* gaseous SbH2(NEt2)⁺, doublet, cation of: (diethylamido)dihydridoantimony: ωB97X-D3(BJ) (remark: the ion is at best metastable) Hirshfeld atomic charge of Sb 0.48 e, charge from Hirshfeld population analysis on each terminal H bound to the central Sb -0.01 e, sum of Hirshfeld atomic charges over the diethylamido ligand 0.56 e, Hirshfeld spin population on the Sb atom 0.05, Hirshfeld spin density on each terminal H of the central Sb atom 0.03, Hirshfeld α − β electron population on the N(CH₂CH₃)₂ ligand 0.91
* gaseous SbMe2(OSiMe3)⁻, doublet, anion of: dimethyl(trimethylsiloxo)antimony: ωB97X-D3(BJ) (remark: the ion is at best metastable) Hirshfeld atomic charge of Sb 0.05 e, sum of Hirshfeld atomic charges within each CH3 ligand -0.19 e, sum of Hirshfeld atomic charges over the OSi(CH3)3 ligand -0.68 e, Hirshfeld spin population on the Sb atom 0.73, spin population (Hirshfeld) of each Me ligand 0.05, OSiMe3 Hirshfeld spin population 0.17